{"compound": "tetragonal Sc2SbTe", "space_group": "P4/mmm", "system": "(110) slab, 14.5 Å thick", "method": "BEEF-vdW", "work function Φ [eV]": 3.79}
{"compound": "tetragonal Hf2NbAl", "space_group": "P4/mmm", "system": "neutral niobium-on-hafnium antisite defect (Nb(Hf)), 32-atom host supercell", "method": "DFT (r2SCAN)", "avg. 1NN radial relaxation around the defect (+ outward, − inward) [Å]": -0.060, "largest displacement of a host atom [Å]": 0.152}
{"compound": "tetragonal TaNbCrRu", "space_group": "P4mm", "system": "(110) slab, 8.7 Å thick", "method": "hybrid DFT (HSE06)", "remark": "doubtful: the cells may be in different spin or electronic states, so their differences needn't come from the stated change", "DOS within ~0.2 eV of E_F [states/eV per atom]": 0.547}
{"compound": "hexagonal La3RhPt2Sn3", "space_group": "P-62m", "system": "(10-10) slab, 6.6 Å thick", "method": "DFT (PBEsol)", "work function Φ [eV]": 2.80}
{"compound": "CdS", "space_group": "R3m", "system": "P substituting for S (site 3 of 3), 1 in 12", "method": "hybrid DFT (HSE06)", "remark": "doubtful: a hybrid seldom loses a moment, so this one has probably kept a false state from its start", "calculated largest energy gap near the Fermi level [eV]": 1.725, "calculated occupied-unoccupied gap [eV]": 0.000, "total magnetic moment per cell [μB]": 0.000, "maximum site-projected spin moment [μB]": 0.000, "measured": "undoped CdS (hexagonal, P63mc): band gap = 2.42 eV"}
{"compound": "γ′-TaCo3", "system": "gallium substitutional on cobalt (Ga(Co)), substituted fraction x = 1/24", "method": "DFT (r2SCAN)", "energy of substitution [eV]": -0.31}
{"compound": "Ti2VAu", "space_group": "P42/mmc", "system": "Zr substituting for Ti, 1 in 16", "method": "DFT (PBEsol)", "energy of substitution [eV]": 0.42}
{"compound": "tetragonal Sc2RuZn2", "space_group": "I4/mmm", "system": "(101) slab, 9.4 Å thick", "method": "HSE12s", "remark": "doubtful: it includes the strain energy of another functional's geometry", "surface energy [J/m^2]": 1.80}
{"compound": "orthorhombic CsUAuSe3", "space_group": "Cmcm", "method": "r2SCAN+SOC", "maximum site-projected spin moment [μB]": 2.043, "maximum absolute m_orb over all atomic sites [μB]": 1.067}
{"compound": "LaRh2P2", "space_group": "Fmmm", "system": "Te substituting for P (4-fold site), 1 in 12", "method": "SOGGA", "DOS within ~0.4 eV of E_F [states/eV per atom]": 0.444}
{"compound": "triclinic AuTeH", "space_group": "P-1", "method": "r2SCAN+D3(BJ)", "DOS within ~0.4 eV of E_F [states/eV per atom]": 0.106}
{"compound": "monoclinic Sc3As2Te", "space_group": "C2/m", "method": "PET-MAD-S 1.6 (machine-learned potential)", "V/N [Å³/atom]": 22.1}